Calculated properties

Q: What does scalar-relativistic Hartree-Fock give for an isolated system of one neutral selenium atom and one neutral cesium atom (spin treatment: unrestricted, state: lowest found) (remark: unlike r2SCAN's)?
A: The net number of unpaired spins at a separation of 0.3 Å is 3 and the net number of unpaired spins at a separation of 0.5 Å is 7.

Q: What does rev-vdW-DF2//r2SCAN+rVV10 give for the reaction [C5H7O2]* + HfCp(NMe2)3 → NMe2* + [C5H7O2]Hf(C5H5)(NMe2)2* (HfCp(NMe2)3 = (cyclopentadienyl)tris(dimethylamido)hafnium) at a full inhibitor layer of acetylacetone (enol) (bound by Hacac → C5H7O2* + ½ H2; 2.7 per nm²) on bare Cu(111) (1.48 nm² cell) (remark: not checked against measurements; an unconfirmed saddle)?
A: The ΔETS (vs. separated reactants) is 1.02 eV and the reaction barrier from the adsorbed state is 1.63 eV.

Q: What does HSE06 give for substitutional hydrogen on an oxygen site (H_O) in amorphous In2O3 (4 sites averaged, 3 In around the site) (remark: a learned potential made the glass; not checked against measurements; the RPA puts such levels lower in energy; leaves out sites that trap nothing; some of its traps are shallow in r2SCAN, and may ionise in a larger cell)?
A: The E_CBM - E(-1/+1) is -1.09 eV and the energy of the conduction band minimum relative to the (+1/-1) transition level, after any downhill hop at each charge is -1.34 eV.

Q: What does r²SCAN give for the Sc-C pair (Sc_Si–C_Si) in 4H-SiC (space group No. 186) (4H polytype, charge 0, Cs symmetry, local vibrational mode: the highest of 4, mainly a stretch of C-C)?
A: The mode kinetic energy fraction on the defect C is 0.53, the squared amplitude of the mode's normalized mass-weighted eigenvector on one C atom 1.42 Å from the defect's C is 0.43 and the angle between the c axis and the displacement of the defect C atom is 7 deg.

Task: estimate the r2SCAN+rVV10 result for a surface Ru atom (bonded to 6 Al and 4 Ru, and to Si of the adsorbate; 0.1 Å above the adsorbate-free surface's top heavy atom; one of 2 alike) beside reacted SiCl2 (split into ClSi (on Al and Ru) and Cl (on Al and Ru)) on clean (110) surface of RuAl (1.00 nm⁻² coverage) (remark: other products may be lower).
Answer: shortest Ru–Al bond length 2.56 Å, length of the longest ruthenium–aluminum bond 2.63 Å, lower end of the Ru–Ru bond-length range 2.88 Å, largest bonded Ru–Ru distance 3.10 Å and r(Ru_surf–Si_ads) 2.26 Å

Task: estimate the HSE06 (partly with r2SCAN force constants) + T-matrix and Boltzmann transport result for Cd on Al's site in wurtzite AlN (space group P63mc) (charge -1, no free-carrier scattering, averaged over directions) (remark: the same calculation in r2SCAN missed its lab check on dopants that give free carriers; the defect's scattering is probably a little low; from a small supercell, whose images affect the defect strongly).
Answer: κL at 300 K with 1 × 10¹⁷ defects/cm³ 338 W/m-K, lattice component of the thermal conductivity at 300 K with 1 × 10¹⁸ defects per cm³ 321 W/m-K, lattice heat conductivity for 1 × 10¹⁹ defects per cubic centimeter at 300 K 260 W/m-K, lattice contribution to the thermal conductivity at 300 K with 1 × 10²⁰ defects per cm³ 132 W/m-K and kL (300 K, defect conc. 1e21 cm⁻³) 38.8 W/m-K

Q: What does HSE06 give for Se on the O site (Se_O) in o-HfO2 (space group No. 29) (Wyckoff 4a site, coordinated by 3 Hf and 1 O, mean neighbour distance 2.21 Å) (remark: the host's gap may be too narrow)?
A: The E(+2/+4) - E_VBM is 1.38 eV, the E_CBM - E(+2/+4) is 4.70 eV, the E(0/+2) - E_VBM is 2.07 eV and the E_CBM - E(0/+2) is 4.00 eV.

Q: What does r2SCAN molecular dynamics give for one impact of a neutral 25 eV Ar atom on clean Si(100) surface with the p(2×2) buckled-dimer reconstruction (incident along the normal, aimed at a point 0.1 Å from the middle of the widest gap between the top atoms, on a line that passes 2.00 Å from Si 1.4 Å below the top and 0.10 Å from Si 2.7 Å below the top, slab at 0 K, depths below the host's highest atom, negative above it) (remark: one trajectory, not a mean)?
A: The instantaneous separation r between the projectile and its nearest neighbour at 1.2 fs is 3.79 Å, the instantaneous separation r between the projectile and its nearest neighbour at 7.1 fs is 3.46 Å, the instantaneous separation r between the projectile and its nearest neighbour at 13 fs is 3.06 Å, the instantaneous separation r between the projectile and its nearest neighbour at 19 fs is 2.61 Å, the instantaneous separation r between the projectile and its nearest neighbour at 25.3 fs is 2.27 Å and the instantaneous separation r between the projectile and its nearest neighbour at 32.4 fs is 1.72 Å.

Q: What does HSE06 on r2SCAN geometries (VASP) give for Pd_i at the (111) ESF in Ge (space group No. 227) (charge state 0, relative to its most stable bulk site) (remark: not checked against measurements)?
A: The site energy ΔE for 6-fold Ge coordination, 1.8 Å from the central plane of the planar defect is -0.086 eV and the site energy ΔE for 6-fold Ge coordination, 4.7 Å from the central plane of the planar defect is -0.087 eV.

Q: What does PBEsol on r2SCAN geometries give for interstitial Rh in amorphous HfO2 (net charge +1, Fermi energy at midgap, cell average over ground-state sites) (remark: not checked against measurements; a learned potential made the glass; the glass settled further in some cells)?
A: The solution energy with respect to elemental bulk Rh is 1.73 eV and the solution energy relative to an isolated Rh atom is -4.95 eV.

Q: What does PBEsol give for the band of the symmetric N-H stretch of weakly hydrogen-bonded NH2 bonded to Si (4 modes per cell) at the reacting site before the step N-H* + SiMe3(NMe2) → N-SiMe2(NMe2)* + CH4 on β-Si3N4(0001) covered with NH2 (6.0 nm⁻²) and NH (6.0 nm⁻²) (1.5 nm² surface cell) (remark: not checked against measurements; rough, from few k-points)?
A: The infrared band strength per cell, summed over the two in-plane axes is 1000 km/mol.

Q: What does rev-vdW-DF2 give for an adlayer of atomic Si on Co/Si-terminated CoSi(100) (1.17 nm² cell) (remark: not checked against measurements; lies above a mixture of thinner and denser layers in rev-vdW-DF2)?
A: The integral formation energy per adsorbate at 5.1 nm⁻², SiH4(g)/H2(g) references is -0.40 eV, the integral formation energy per adsorbate at 7.7 nm⁻², SiH4(g)/H2(g) references is -0.40 eV and the integral formation energy per adsorbate at 10.2 nm⁻², SiH4(g)/H2(g) references is -0.40 eV.

Q: What does rev-vdW-DF2 give for decomposition of adsorbed CCCCC to adsorbed CCC and adsorbed C2 on the Mo(321) surface (remark: not checked against measurements)?
A: The reaction energy at infinite separation of the adsorbed species is -0.55 eV.

Q: What does r2SCAN+rVV10//rev-vdW-DF2 give for the reaction Ni(CO)4(g) + 2 SiH2I2(g) → NiSi2(s) + 4 CO(g) + 2 H2(g) + 2 I2(g) (remark: this method missed its lab check, putting depositions too far uphill)?
A: The ΔE_elec of reaction is 4.53 eV, the free energy change of the reaction at 200 °C, 1 bar of each gas is 1.39 eV, the free energy change of the reaction at 300 °C, 1 bar of each gas is 0.79 eV and the free energy change of the reaction at 400 °C, 1 bar of each gas is 0.20 eV.

Task: estimate the harmonic transition-state theory on RPBE//rev-vdW-DF2 result for the O-elimination step cyclo[C(CCHO)CCHCHCH]* → cyclo[C(CCH)CCHCHCH]* + O* on an Rh(211) slab.
Answer: log10 of the forward rate constant in s⁻¹ at 200 °C -0.1, log10 of the forward rate constant in s⁻¹ at 300 °C 2.3, log10 of the forward rate constant in s⁻¹ at 400 °C 3.9 and log10 kb (s⁻¹ per site, unit coverages) at 300 °C -0.6

Q: What does r2SCAN+rVV10 give for tetragonal P42/nmc ZrO2 with Sc and Nb substituting 3.12% and 3.12% of the cations, respectively (zero external stress, random alloy modelled by one Zr30ScNbO64 SQS)?
A: The average Bader charge of Sc is 2.14 e, the average Bader charge of Zr is 2.70 e, the average Bader charge of Nb is 2.84 e and the average Bader charge of O is -1.34 e.

Q: What does transition-state theory on rev-vdW-DF2//r2SCAN+rVV10 give for the reaction SiMe3(NHSiMe3) → hmds* + H* (by N-H scission, opening one of the surface's Si-O bonds; SiMe3(NHSiMe3) = hexamethyldisilazane) on amorphous SiO2 with 4.1 OH per 100 Å² of surface (surface cell area 1.45 nm², p = 10 Pa) (remark: this method missed its lab check on sticking probabilities; one patch of a glass that a learned potential made; the adsorbed and transition states count from slightly different forms of the surface; the product can fall back, so it assumes a further step that takes 1 s; the slab has a lower form; with estimated vibrations)?
A: The lg(r_net / s⁻¹) per site, competing pathways excluded, T = 150 °C is -11.4, the lg(r_net / s⁻¹) per site, competing pathways excluded, T = 250 °C is -12.3, the lg(r_net / s⁻¹) per site, competing pathways excluded, T = 350 °C is -13.0 and the lg(r_net / s⁻¹) per site, competing pathways excluded, T = 450 °C is -13.5.

Q: What does optB88-vdW//r2SCAN+rVV10 give for the reaction [C2H3O2]* + Hf(NMe2)4 → NMe2* + [C2H3O2]Hf(NMe2)3 (Hf(NMe2)4 = tetrakis(dimethylamido)hafnium) at a full inhibitor layer of acetic acid (bound by AcOH + OH* → C2H3O2* + H2O; 3.4 per nm²) on amorphous WO3 with 4.1 OH per nm² (a model of tungsten's native oxide) (1.46 nm² cell) (remark: not checked against measurements; from a constrained structure, not a true saddle; may be too low, as electrons probably enter the slab's coarsely sampled conduction band; one patch of a glass that a learned potential made)?
A: The ΔETS (vs. separated reactants) is 0.03 eV and the reaction barrier from the adsorbed state is 1.91 eV.

Q: What does r2SCAN+rVV10 give for the NbN/Al0.67Sc0.33N/NbN stack in short circuit ((0001)-oriented wurtzite film, Nb-terminated (111) electrodes) (8 cation layers thick, ordered alloy with minority cations in zigzag chains, rock-salt NbN strained to match the film, abrupt interfaces, single domain) (remark: not checked against measurements; the electrode is strained by up to 5.0%)?
A: The bulk-normalized out-of-plane polarization at the film's midplane is 96 %.

Q: What does r2SCAN+rVV10 give for Pca2_1 ZrO2:(Y,Sc) with 6.25% Y and 6.25% Sc on the cation sublattice and 3.12% charge-compensating V_O on the O sublattice (zero stress, single Zr28Y2Sc2O62 SQS, lowest-energy unconstrained switching path found, 32 f.u. reversed) (remark: not checked against measurements; a more distorted form of the stress-free polar phase is lower)?
A: The energy barrier to polarisation reversal, ΔEb is 18.4 meV per formula unit.

Q: What does rev-vdW-DF2//r2SCAN+rVV10 give for pinacolborane adsorbed on bare W(110) (1.13 nm² cell) (remark: this method missed its lab check on desorption)?
A: The molecular adsorption energy (negative if bound) is -1.85 eV.

Q: What does HSE06 ΔSCF give for a Ge atom (bonded to 4 Ge at 2.45 to 2.46 Å; 7.6 Å into the Ge from the interface) in a stack of HfO2 on Ge(001) (remark: atoms' shifts narrowly missed their lab check; one small model of the interface)?
A: The Ge 2p BE shift (reference: mean Ge⁰ peak position inside the Ge layer) is 0.00 eV.

Q: What does r²SCAN give for N on O's site next to a vacancy of O in HfSiO4 (space group I41/amd) (charge -1)?
A: The Bader charge on a single O atom at 3.2 Å from the defect centre is -1.47 e, the ⟨q_Bader⟩ over 2 O atoms at 3.3 Å from the defect centre is -1.49 e, the ⟨q_Bader⟩ over 2 O atoms at 3.8 Å from the defect centre is -1.47 e and the Bader charge on a single O atom at 4.0 Å from the defect centre is -1.47 e.

Q: What does r2SCAN ΔSCF give for an O atom (neighbours Ga at 1.89 Å (which has 4 O), Ga at 2.08 Å (5 O), Zn at 2.09 Å (4 O), Zn at 2.12 Å (5 O)) in amorphous phase of In-Ga-Zn-O with 1:3:2 cation stoichiometry (quenched structure 3, no defects) (remark: not checked against measurements; a learned potential made the glass)?
A: The XPS chemical shift ΔEb of the O 1s level relative to its mean in the defect-free film is 0.15 eV.